Calculated properties

α-gallium nitride, Pt replacing Ga (Pt_{Ga}), charge -1, spin 1, about C3v symmetry, nucleus: N with 3 Ga at 1.90 Å and 1 Pt at 2.09 Å, 2.09 Å from the atom with the most spin by DD-PBE0 on HSE06 geometries => a_iso(¹⁴N) -0.18 MHz, ¹⁴N dipolar HFCC A_dip (A∥ = A_iso + 2A_dip) -1.61 MHz, ¹⁴N NQCC -0.49 MHz, spin density integrated over the atom's Voronoi cell 0.076 electrons